[r2SCAN+U] CoAg3Na3Cl8 (space group R-3m): magnetic moment per atom = 0.0 Bohr magnetons per atom
[r2SCAN meta-GGA] LaRh (space group Cmcm): elastic constant C44 = 34.5 GPa, elastic constant C55 = 15.2 GPa, elastic constant C66 = 16.0 GPa
[r2SCAN + spin-orbit coupling] TlNa2RbI4 (space group P2/m): SOC-induced valence-band spin splitting = 0.00 meV, linear-in-k valence-band spin-splitting parameter = 0.00 eV Å, SOC-induced conduction-band spin splitting = 0.00 meV, conduction-band spin-splitting constant α = 0.00 eV Å
[r2SCAN meta-GGA] NpMoO6H2 (space group P-1): atomic volume = 11 Å³ per atom